First-principles data

- β-gallium oxide (space group No. 12), Ti–O defect pair (Ti_{Ga}–O_{i}), q = +1, 6-coordinate Ga and 3-coordinate O sites, point group C1: DFT-r2SCAN bond length r(O–O) in the defect center 1.491 Å, total spin magnetic moment 0 μ_B
- InGaZnO4 (IGZO) (space group No. 10), Al–O defect pair (Al_{Zn}–O_{i}), row-ordered Ga/Zn, charge state +1, C1 symmetry: HSE06 at r2SCAN's lattice bond length r(O–O) in the defect center 1.415 Å, ⟨d(Al–O)⟩ over 4 O neighbors of the defect Al 1.834 Å